Within rev-vdW-DF2, a Nb substitutional on Mo in WMo₂Cr [P4/mmm] (1/16 substitution) is found to have a density of electronic states g(E) within roughly 0.4 eV on either side of the Fermi level of 0.710 states/eV per atom. A neutral Al vacancy defect (site 3 of 3) in NbNi₄Al₅ [P4/mmm] (40-atom supercell) was studied in DFT-PBEsol, where its density of electronic states g(E) within roughly 0.4 eV on either side of the Fermi level equals 0.476 states/eV per atom. Lu substituting for Ti (11-fold site) in Ti2Sn [P63/mmc] (8.33% Lu) was studied in DFT-PBEsol (remark: doubtful: the average over energy may be far from the value at the Fermi level itself, and can even change the other way), where its density of electronic states g(E) within roughly 0.4 eV on either side of the Fermi level equals 0.992 states/eV per atom. BaCaZnIn [F4̄3m] was studied in DFT-r2SCAN, where its density of electronic states g(E) within roughly 0.4 eV on either side of the Fermi level equals 0.703 states/eV per atom. Within DFT-PBEsol, a neutral Cu antisite on the Te site in Sc₆CuTe₂ [P6̄2m] (27-atom supercell) is found to have a density of electronic states g(E) within roughly 0.4 eV on either side of the Fermi level of 1.255 states/eV per atom. MgY₃O [C2/m] was studied in DFT-HSE06, where its density of electronic states g(E) within roughly 0.4 eV on either side of the Fermi level equals 0.452 states/eV per atom. Within DFT-HSE06, a neutral Nb vacancy in TiNbNi [Ima2] (24-atom cell) is found to have a density of electronic states g(E) within roughly 0.4 eV on either side of the Fermi level of 0.762 states/eV per atom. A Ga substitutional on Si in Ta₂Co₃Si [P6₃/mmc] (1/6 substitution) was studied in r²SCAN+SOC, where its density of electronic states g(E) within roughly 0.4 eV on either side of the Fermi level equals 0.941 states/eV per atom. A Nb substitutional on Si in Ti₃C₂Si [P6₃/mmc] (1/8 substitution) was studied in DFT-HSE06, where its density of electronic states g(E) within roughly 0.4 eV on either side of the Fermi level equals 0.286 states/eV per atom. Within DFT-PBEsol, A15 Mo3Ge [Pm-3n] is found to have a density of electronic states g(E) within roughly 0.4 eV on either side of the Fermi level of 0.506 states/eV per atom. Within vdW-DF-cx, a neutral Te vacancy (next to 1 Hf and 2 Ta) in HfTaSe2Te2 [P-1] (24-atom cell) is found to have a density of electronic states g(E) within roughly 0.4 eV on either side of the Fermi level of 0.454 states/eV per atom. Within DFT-r2SCAN, a neutral Ba antisite on the Ca site in BaSr₄Ca₄ [I4/mmm] (27-atom supercell) is found to have a density of electronic states g(E) within roughly 0.4 eV on either side of the Fermi level of 1.238 states/eV per atom. Within DFT-HSE06, the neutral P self-interstitial in Y₂ZrP₃ [I4/mmm] (30-atom supercell) is found to have a density of electronic states g(E) within roughly 0.4 eV on either side of the Fermi level of 0.191 states/eV per atom. Within rev-vdW-DF2, a neutral Sc antisite on the Ru site in Sc₃Ru₃Ge₂Si [P6̄2m] (27-atom supercell) is found to have a density of electronic states g(E) within roughly 0.4 eV on either side of the Fermi level of 0.427 states/eV per atom. A Zn substitutional on Cu in Ti₅CuSb₂ [C2/c] (1/4 substitution) was studied in OFR2, where its density of electronic states g(E) within roughly 0.4 eV on either side of the Fermi level equals 1.087 states/eV per atom. A Cl substitutional on S (3-fold site) in MgTi₄S₈ [R3̄m] (1/32 substitution) was studied in DFT-HSE06, where its density of electronic states g(E) within roughly 0.4 eV on either side of the Fermi level equals 0.314 states/eV per atom. HfAu₅Zn₄ [P4/mmm] was studied in DFT-r2SCAN, where its density of electronic states g(E) within roughly 0.4 eV on either side of the Fermi level equals 0.367 states/eV per atom. Within WC, Sn substituting for Al (site 1 of 3) in GaAl3N2As2 [Pm] (1 in 12) is found to have a density of electronic states g(E) within roughly 0.4 eV on either side of the Fermi level of 0.104 states/eV per atom. A Sn substitutional on Ga (next to 6 Ga, 1 Rh, 4 Ru and 3 Sc) in ScRu₂RhGa₄ [R3̄m] (1/16 substitution) was studied in WC, where its density of electronic states g(E) within roughly 0.4 eV on either side of the Fermi level equals 0.376 states/eV per atom. Within DFT-HSE06, a neutral P vacancy in BaAlP2O8 [P-3m1] (36-atom cell) (remark: doubtful: the average over energy may be far from the value at the Fermi level itself, and can even change the other way) is found to have a density of electronic states g(E) within roughly 0.4 eV on either side of the Fermi level of 0.280 states/eV per atom. Within DFT-r2SCAN, a neutral Ba vacancy defect in Ba₂ZrMoO₆ [I4/mmm] (30-atom supercell) is found to have a density of electronic states g(E) within roughly 0.4 eV on either side of the Fermi level of 0.278 states/eV per atom, a near-EF spin polarization of 79.28 %, a M_tot per cell of 3.989 μ_B and a largest local magnetic moment (spin contribution) of 1.125 μ_B. Within HISS, a Bi substitutional on Ge (9-fold site) in ScNi₆Ge₄ [P6̄m2] (1/12 substitution) (remark: doubtful: the average over energy may be far from the value at the Fermi level itself, and can even change the other way) is found to have a density of electronic states g(E) within roughly 0.4 eV on either side of the Fermi level of 0.372 states/eV per atom. Hf₆NiPd₅Ga₆ [P6̄] (middle dopant–dopant configuration) was studied in DFT-PBEsol, where its density of electronic states g(E) within roughly 0.4 eV on either side of the Fermi level equals 0.433 states/eV per atom and its pairwise interaction energy ΔE_int (positive = repulsive) equals -0.024 eV. A neutral Ag vacancy defect in MgAgCu₂ [I4̄m2] (32-atom supercell) was studied in DFT-PBEsol, where its density of electronic states g(E) within roughly 0.4 eV on either side of the Fermi level equals 0.297 states/eV per atom. Within DFT-r2SCAN, an Ag substitutional on Ir (next to 6 Ir and 6 Ta) in Ta₄Ir₅ [I4/mmm] (1/15 substitution) is found to have a density of electronic states g(E) within roughly 0.4 eV on either side of the Fermi level of 0.649 states/eV per atom. A Ca substitutional on Mg (next to 1 Bi, 1 In and 10 Mg) in Mg₁₄InBi [P6̄m2] (1/42 substitution) was studied in DFT-PBEsol, where its density of electronic states g(E) within roughly 0.4 eV on either side of the Fermi level equals 0.428 states/eV per atom. Within rev-vdW-DF2, a C substitutional on B in Sc₃TlB [R3̄m] (1/7 substitution) is found to have a density of electronic states g(E) within roughly 0.4 eV on either side of the Fermi level of 0.918 states/eV per atom. Within r²SCAN+SOC, a neutral Ag-on-Pt antisite in Y2PtAg [P4/mmm] (32-atom cell) is found to have a density of electronic states g(E) within roughly 0.4 eV on either side of the Fermi level of 0.630 states/eV per atom. A neutral La vacancy defect (next to 8 La and 4 Sn) in ordered La₃Sn₀.₅Ge₀.₅ [P4/mmm] (32-atom supercell) was studied in DFT-HSE06, where its density of electronic states g(E) within roughly 0.4 eV on either side of the Fermi level equals 0.964 states/eV per atom. Within HSE12s, Ca₂Ni₃GaSi₄ [C222] is found to have a density of electronic states g(E) within roughly 0.4 eV on either side of the Fermi level of 0.296 states/eV per atom. A neutral Zn vacancy defect in LaAgCuZn₃ [P6̄m2] (36-atom supercell) was studied in DFT-r2SCAN, where its density of electronic states g(E) within roughly 0.4 eV on either side of the Fermi level equals 0.488 states/eV per atom. Within HSEsol, ZrMnIr [C2/m] is found to have a density of electronic states g(E) within roughly 0.4 eV on either side of the Fermi level of 0.636 states/eV per atom, a near-EF spin polarization of 0.06 % and a largest local magnetic moment (spin contribution) of 3.641 μ_B.